Calculations on a free-standing (101) film of 8 cation layers cut from polar orthorhombic (Pca21) HfO2 (polar axis c, with 1 × (O replaced by N on the positive face and H⁺ added on the negative face) per 36 Å² cell) with r2SCAN+rVV10 (remark: not checked against measurements) yield a surface stress f_xx (x along the 5.01 Å cell edge, tensile > 0) of -0.49 N/m, a tension-positive surface stress at right angles to the cell's 5.01 Å side of 4.33 N/m and a magnitude of the surface shear stress along the 5.01 Å cell edge of 0.38 N/m.